Calculations on layered hexagonal (held flat) ZnO with Na on 4.17% of the cation sites and In on 4.17% of the cation sites (stress-free, one quasi-random Zn44Na2In2O48 cell) with r2SCAN+rVV10 yield an effective coordination number of zinc of 4.4, a mean Zn bond length of 2.026 angstrom, an effective coordination number of sodium of 4.8, a mean Na bond length of 2.220 angstrom, an effective coordination number of indium of 4.9 and a mean In bond length of 2.107 angstrom.
Calculations on wurtzite Zn0.67Mg0.33O doped with Sc (8.33% of cation sites), charge-compensated by cation vacancies (4.17% of cation sites) (zero pressure, one Zn26Mg16Sc4O48 SQS) with r2SCAN+rVV10 yield an effective coordination number of zinc of 4.0, a mean Zn bond length of 1.971 angstrom, an effective coordination number of magnesium of 4.0, a mean Mg bond length of 1.967 angstrom, an effective coordination number of scandium of 4.2 and a mean Sc bond length of 2.018 angstrom.
With r2SCAN+rVV10, we obtain for layered hexagonal (held flat) ZnO with Cd on 25% of the cation sites (clamped to the wurtzite phase's (0001) plane at +3% biaxial strain, one quasi-random Zn36Cd12O48 cell) an effective coordination number of zinc of 3.6, a mean Zn bond length of 1.958 angstrom, an effective coordination number of cadmium of 4.4, a mean Cd bond length of 2.188 angstrom, an effective coordination number of oxygen of 3.6 and a mean O bond length of 1.999 angstrom.
With r2SCAN+rVV10, we obtain for rock salt Zn0.67Mg0.33O with La on 12.5% of the cation sites and compensating vacancies on 6.25% of the cation sites (stress-free, one quasi-random Zn23Mg16La6O48 cell) an effective coordination number of zinc of 4.9, a mean Zn bond length of 2.085 angstrom, an effective coordination number of magnesium of 5.6, a mean Mg bond length of 2.112 angstrom, an effective coordination number of lanthanum of 5.4 and a mean La bond length of 2.357 angstrom.
With r2SCAN+rVV10, we obtain for layered hexagonal (held flat) ZnO with Ca on 25% of the cation sites (clamped to the wurtzite phase's (0001) plane at 0% biaxial strain, one quasi-random Zn36Ca12O48 cell) an effective coordination number of zinc of 3.4, a mean Zn bond length of 1.930 angstrom, an effective coordination number of calcium of 4.7, a mean Ca bond length of 2.215 angstrom, an effective coordination number of oxygen of 3.3 and a mean O bond length of 1.975 angstrom.
Calculations on w-ZnS:Cd with Cd at 8.33% of cation sites (zero pressure, one Zn44Cd4S48 SQS) with r2SCAN+rVV10 yield an effective coordination number of zinc of 4.0, a mean Zn bond length of 2.330 angstrom, an effective coordination number of cadmium of 4.0, a mean Cd bond length of 2.498 angstrom, an effective coordination number of sulfur of 4.0 and a mean S bond length of 2.339 angstrom.